{"formula": "matlockite-type BaFI", "sg": "P4/nmm", "case": "(100) face, 11.5 Å film", "xc": "LDA (VWN)", "remark": "doubtful: it includes the strain energy of another functional's geometry", "surface energy [J/m²]": 0.46}
{"formula": "YFeAl4", "sg": "Pmma", "case": "(001) face, 20.0 Å film", "xc": "DFT (LDA)", "remark": "doubtful: it includes the strain energy of another functional's geometry", "surface energy [J/m²]": 1.60}
{"formula": "rutile titanium dioxide", "sg": "P42/mnm", "case": "(001) face, 4.4 Å film", "xc": "DFT (LDA)", "remark": "doubtful: it includes the strain energy of another functional's geometry", "surface energy [J/m²]": 2.46, "experiment": "TiO2 (rutile, P42/mnm): mean surface energy = 2.2 J/m² (anhydrous surface)"}
{"formula": "Y2Ge5", "sg": "Pmmn", "case": "(100) surface, 3.9 Å film", "xc": "DFT-r2SCAN", "surface energy [J/m²]": 0.85}
{"formula": "PtPdTe2Se2", "sg": "P21/c", "case": "(010) surface, 6.5 Å film", "xc": "PET-MAD-S 1.6 (machine-learned potential)", "surface energy [J/m²]": 0.31}
{"formula": "ZrNiGe half-Heusler", "case": "(110) face, 6.2 Å film", "xc": "DFT-HSE06", "remark": "doubtful: it includes the strain energy of another functional's geometry", "surface energy [J/m²]": 2.33}
{"formula": "Au2Sb", "sg": "P63/mmc", "case": "(11-20) face, 10.4 Å film", "xc": "PET-OMAD-S (machine-learned potential)", "surface energy [J/m²]": 0.89}
{"formula": "TaMoAs2", "sg": "P-3m1", "case": "(10-10) face, 11.5 Å film", "xc": "MS-PBEl", "remark": "doubtful: it includes the strain energy of another functional's geometry", "surface energy [J/m²]": 1.44}
{"formula": "NbNi2Al", "sg": "P4/mmm", "case": "(110) face, 13.7 Å film", "xc": "MACE-MPA-0 (machine-learned potential)", "surface energy [J/m²]": 1.91}
{"formula": "IrPTe", "sg": "Pmn21", "case": "(010) face, 9.8 Å film", "xc": "DFT-r2SCAN", "surface energy [J/m²]": 1.31}
{"formula": "NaSr3Sb2H", "sg": "Immm", "case": "(100) face, 7.1 Å film", "xc": "DFT-PBEsol", "surface energy [J/m²]": 0.90}
{"formula": "Zr2ZnAl", "sg": "I4/mmm", "case": "(100) face, 8.6 Å film", "xc": "DFT-HSE06", "remark": "doubtful: it includes the strain energy of another functional's geometry", "surface energy [J/m²]": 1.69}
{"formula": "IrRhZn4Si2", "sg": "P-6m2", "case": "(11-20) surface, 10.1 Å film", "xc": "PET-MAD-S 1.6 (machine-learned potential)", "remark": "doubtful: the cell's symmetry or starting geometry may have kept it from a lower structure", "surface energy [J/m²]": 1.50}
{"formula": "TaNbIn", "sg": "I4mm", "case": "(100) surface, 3.5 Å film", "xc": "DFT-r2SCAN", "surface energy [J/m²]": 2.16}
{"formula": "Fe3PtPd2", "sg": "Pmmm", "case": "(110) face, 4.3 Å film", "xc": "PET-OMat-S (machine-learned potential)", "surface energy [J/m²]": 1.63}
{"formula": "Y3NiGa3Si2", "sg": "P-62m", "case": "(10-10) face, 17.6 Å film", "xc": "DFT-PBEsol", "surface energy [J/m²]": 1.23}